Computed values

an interstitial La in 42% H a-SiC:H (q = +3, E_F = E_g/2 above the VBM, average of the lowest-energy sites of all cells) was studied in r²SCAN+rVV10 on r²SCAN geometries (remark: not checked against measurements; the glass is a bond-switching model), where its dissolution energy relative to bulk La equals 2.88 eV and its solution energy relative to an isolated La atom equals -1.34 eV.
Within r2SCAN meta-GGA, N on As's site in CuAu-ordered GaAlAs2 (P-4m2) (an ordered alloy) is found to have a nearest-neighbor N-Al distance (charge state 0) of 1.97 Å and a distance of the N atom from the lattice site, charge 0 of 0.06 Å.
Within ωB97M-V//ωB97X-D3(BJ), the gas-phase ion-pair formation e⁻ + BCl2(OSiMe3) → BCl2⁺ + OSiMe3⁻ + e⁻ (remark: not checked against measurements) is found to have a thermodynamic threshold (T = 0 K) of 10.88 eV.
Within LAK on r²SCAN geometries, an In atom (neighbours O at 2.06, 2.09, 2.09, 2.18 and 2.51 Å; nearest metal Zn at 3.03 Å; 3.67 Å from the defect) at an O vacancy (charge +1; the missing O was bonded to 1 In and 2 Ga; nearest metals Ga at 1.5 Å, Ga at 1.7 Å, In at 2.4 Å, In at 3.4 Å and In at 3.7 Å) in amorphous InGaZnO4 (cooled at 270 K/ps) (remark: a learned potential made the glass; this form is never the stable one in HSE06) is found to have a N_s↑ − N_s↓ in the atom's PAW sphere of 0.001 electrons, an atomic p spin population (PAW sphere) of 0.000 electrons and a d spin density integrated over the atom's PAW sphere of 0.000 electrons.
Within r²SCAN+rVV10, one Y atom on a free-standing 1H-WS2 sheet with a WS3 vacancy complex cut from the top side, three S neighbours of the missing W being absent (remark: not checked against measurements; leaving the opening costs more) is found to have an activation energy for passing through the sheet from above, starting from the landing site of 0.73 eV, an energy barrier for penetration through the sheet from below, measured from the landing site of 0.33 eV and a through-sheet diffusion barrier from the deepest site of 0.84 eV.
Within r²SCAN ΔSCF on HSE06 geometries, a Hf atom (bonded to 7 O at 2.02 to 2.64 Å; 0.8 Å into the amorphous HfO2 from the interface) in a stack of a-HfO2/a-InGa3Zn2O8 stack (remark: atoms' shifts narrowly missed their lab check; one small model of the interface; the frozen core made Hf's shifts 21% too large in test molecules) is found to have a Hf 4f core-level shift with respect to the mean binding energy in the a-HfO2 interior of 0.04 eV.
Within collision-limit rate theory on ωB97M-V//ωB97X-D3(BJ), the exchange reaction ScCl3(g) + AlH(CH3)2(g) → ScHCl2(g) + Al(CH3)2Cl(g) (remark: not checked against measurements; no saddle was found, and the real rate may be far lower; the pair may be trapped as a complex) is found to have a log10 of the upper-bound bimolecular rate constant in cm³/(molecule·s) at 100 °C (high-pressure limit) of -14.8, a log10 of the upper-bound bimolecular rate constant in cm³/(molecule·s) at 200 °C (high-pressure limit) of -13.4, a log10 of the upper-bound bimolecular rate constant in cm³/(molecule·s) at 300 °C (high-pressure limit) of -12.5 and a log10 of the upper-bound bimolecular rate constant in cm³/(molecule·s) at 400 °C (high-pressure limit) of -11.9.
ZrO2 (polar orthorhombic, No. 29) doped with Y on 12.5% of cation sites and F on 6.25% of anion sites (fully relaxed, one Zr28Y4O60F4 SQS, lowest unconstrained polarization switching pathway found for 32 f.u.) was studied in r2SCAN meta-GGA (remark: not checked against measurements), where its barrier height for polarization switching equals 41.7 meV per formula unit.
Within r²SCAN+rVV10, BiPh3 adsorbed on α-cristobalite SiO2(101) with 4.9 single silanols per nm² (molecular adsorption, coverage 0.61 nm⁻²) is found to have a q_ads (Bader, net) of 0.10 e and a change in vacuum level on adsorption of -0.36 eV.
F on O's site in amorphous In-Ga-Zn oxide (In:Ga:Zn = 2:1:1) (at an O site originally bonded to Ga at 1.79 Å, Zn at 1.93 Å, In at 2.08 Å) was studied in DD-PBE0 (remark: a learned potential made the glass; not checked against measurements; one site in one model), where its reaction energy for filling the oxygen vacancy with ½F2 (charge state 0 → +1, Fermi level at the CBM, negative if favorable) equals -4.31 eV and its reaction energy for filling the oxygen vacancy with ½F2 (charge state +2 → +1, Fermi level at the CBM, negative if favorable) equals -5.34 eV.
the reaction of adsorbed Al(CH3)2Cl with adsorbed TiCl4 to give adsorbed Al(CH3)2Cl2 and adsorbed TiCl3 on Al-terminated γ-TiAl(110) was studied in rev-vdW-DF2 (remark: this method missed its lab check; only an estimate, as no saddle converged), where its reaction barrier referenced to the separately adsorbed reactants equals 0.98 eV.
Within HSE06 ΔSCF on r²SCAN geometries, Ge on Al's site in zinc-blende AlAs (F-43m) (charge +1, atom: As with 1 Ge at 2.46 Å and 3 Al at 2.49 Å, 2.5 Å from the defect) (remark: such values missed their lab check) is found to have an As 3d core-electron binding energy shift (ΔCEBE) relative to the pristine lattice of 0.74 eV.
Within LAK on r²SCAN geometries, an O atom (bonded to 1 In and 3 Zn; 3.20 Å from the defect) at interstitial H (charge -1; as a hydroxyl; nearest metals Zn at 2.2 Å, In at 2.4 Å, Zn at 2.5 Å, In at 2.6 Å and Zn at 2.6 Å) in In-Zn-O in the amorphous phase (In:Zn at. ratio 1:3) (remark: such values missed their lab check; a learned potential made the glass; it may ionize in a larger cell; metals trap two of the electrons, and in HSE06 such forms are almost never as stable as charge +1; includes a lasting rearrangement of the glass) is found to have a ¹⁷O quadrupolar coupling constant C_Q of 1.57 MHz.
Within ωB97M-V//r²SCAN+rVV10, the reaction Zr* + pyridine(g) → Zr(py)* (py = pyridine) at the added Zr atom (originally bonded to 6 F) on β-ZrF4(100) with one added ZrF4 unit (1.54 nm² cell) (remark: not checked against measurements) is found to have a reaction energy for uptake of the ligand of -1.71 eV.
Within r²SCAN+rVV10, Rh substitutional at the Mo site of freestanding single-layer 2H-MoSe2 (remark: not checked against measurements) is found to have a neutral formation energy relative to fcc Rh and bcc Mo of 3.03 eV.
the reaction CH3C(O)2CHC(CH3)O* → acac* + O* on Rh(111) (acac: acetylacetonate) was studied in harmonic transition-state theory on rev-vdW-DF2 (remark: this method missed its lab check on barriers), where its log10 k_f(200 °C) in s⁻¹ equals 11.3, its log10 k_f(300 °C) in s⁻¹ equals 11.5, its log10 k_f(400 °C) in s⁻¹ equals 11.6 and its log10 of the reverse reaction rate per site in s⁻¹ at unit coverages and 300 °C equals 3.6.
Tetrakis(tert-butoxo)hafnium adsorbed on a full inhibitor layer of butylphosphonic acid (bound by BuPO3H2 + OH* → PC4H10O3* + H2O; 3.3 per nm²), less one molecule per cell, on amorphous HfO2 with 6.7 OH per nm² (1.19 nm² cell) was studied in r²SCAN+rVV10 (remark: crowded by its periodic images; one patch of a glass that a learned potential made), where its shortest oxygen–hydrogen distance, from the molecule to an inhibitor equals 1.83 Å, its height of the precursor Hf atom above the topmost heavy atom of the undisturbed layer equals 0.3 Å and its Q_Bader(adsorbate) equals 0.05 e.
Within LC-ωPBE-D3(BJ)/SMD//B3LYP-D4, Si–O bond scission by H3PO4(aq) in the SiF3-OB(OH)2 cluster model of borosilicate glass (with 3 extra explicit water molecules and 1 M etchant, via an associative route) (remark: this method missed its lab check) is found to have a relative Gibbs energy of the pre-reactive complex (25 °C, separated reactants as zero) of 30.3 kJ/mol, a Gibbs energy change from the separated reactants to the first intermediate (adduct) at 25 °C of 9.2 kJ/mol, a G_rel of the second TS (H transfer and Si–O bond formation, 25 °C, zero at the isolated reactants) of 24.4 kJ/mol, a Gibbs free energy of the second intermediate (adduct) relative to the separated reactants at 25 °C of 4.8 kJ/mol, a relative Gibbs energy of intermediate 3 (adduct, 25 °C, separated reactants = 0) of 12.3 kJ/mol and a Gibbs free energy of the fourth intermediate (adduct) relative to the separated reactants at 25 °C of 24.0 kJ/mol.
the bcc W(110) / 4 atomic planes of bcc Ta(110) / hcp Ru(0001) junction (stack listed bottom to top, 5:5:6 surface unit cells, maximum strain 2.7%, twist between close-packed rows of successive crystals 0° then 19°) was studied in PBEsol + Landauer transport (remark: the same calculation in r2SCAN missed its lab check on sharp joins of pure metals; an idealized interface), where its specific resistance equals 2.02 fΩ m², its mean electron reflectivity seen from the lower W equals 60.1 %, its ⟨R⟩ for electrons impinging from the top Ru lead equals 79.7 % and its G/A (Landauer) equals 0.3454 ×10¹⁵ S/m².
the Σ3 (22-1)/(001)[1-10] asymmetric tilt grain boundary in fluorite NiSi2 was studied in RPBE (remark: not checked against measurements), where its excess energy of the grain boundary per unit area equals 0.565 J/m2.
The etch step (*Si)2(*SiH)SnF + HF(g) → (*Si)2SnF2 + *SiH2 (HF breaking the Sn-Si dimer bond; Sn in place of the reacting Si atom) on H/Si(100)-(2×1) with H-Si-Si-H dimers (1.18 nm² surface cell) was studied in HSE06-D3(BJ)//r²SCAN+rVV10 (remark: r2SCAN+rVV10 missed its lab check on barriers), where its barrier height ΔE‡ above the adsorbed pre-reaction complex equals 1.46 eV, its energy of the transition state with respect to the infinitely separated reactants equals 0.90 eV and its reverse barrier equals 1.26 eV.
Within r²SCAN-D4/SMD//B3LYP-D4, the aqueous cleavage of the Si-O bond of Si(OH)2-O in the ring Si(OH)2O(Si(OH)2O)3 (a cluster model of SiO2) by OH⁻ (with 3 extra explicit water molecules and 1 M etchant, via an associative route) (remark: this method missed its lab check; the change with temperature is unreliable) is found to have a per-bond log10 TST rate (rate in s⁻¹) for 1 M etchant at T = 80 °C of 4.4.
amorphous indium gallium zinc oxide (In:Ga:Zn = 4:2:3 in atomic ratio) with interstitial hydrogen (E_F = E_CBM, μ = ½E(H2)) was studied in HSE06 (relaxed in HSE06) (remark: a learned potential made the glass; not checked against measurements), where its spread (σ) between samples of the formation energy at the lowest-energy site, charge state +1 equals 0.14 eV and its sample-to-sample spread (1σ) in the formation energy at the most stable site for charge -1, taking only the hydride form for charge -1 equals 0.38 eV.
a two-atom system of uncharged Si and Mn in free space (lowest-energy electronic solution found, head-on encounter, energy as E_CM) was studied in scalar-relativistic Hartree-Fock (remark: not checked against measurements), where its turning-point distance for a collision energy of 1 eV equals 1.969 Å, its turning-point distance for a collision energy of 3 eV equals 1.809 Å, its turning-point distance for a collision energy of 10 eV equals 1.518 Å, its turning-point distance for a collision energy of 30 eV equals 1.193 Å, its turning-point distance for a collision energy of 100 eV equals 0.911 Å and its turning-point distance for a collision energy of 300 eV equals 0.680 Å.